Task: estimate the r²SCAN+U result for monoclinic Ba<sub>2</sub>CoO<sub>6</sub>Sb (C2/m, No. 12).
Answer: DOS effective mass m<sub>d</sub>* of the conduction band 15 mₑ, effective density of states for electrons at T = 300 K 1.4e+21 cm⁻³, energy of the next same-spin conduction band above the lowest conduction band 0.00 eV, hole eff. mass 6.1 mₑ, density of states effective mass of holes 5.8 mₑ and N<sub>V</sub> (300 K) 3.5e+20 cm⁻³

Q: What does r2SCAN give for K3BiF7 (Cm)?
A: The DOS effective mass m<sub>d</sub>* of the conduction band is 10 mₑ, the effective density of states for electrons at T = 300 K is 8.5e+20 cm⁻³, the hole eff. mass is 19 mₑ, the density of states effective mass of holes is 17 mₑ, the N<sub>V</sub> (300 K) is 1.7e+21 cm⁻³ and the splitting between the top valence band and the next same-spin band is 1.48 eV.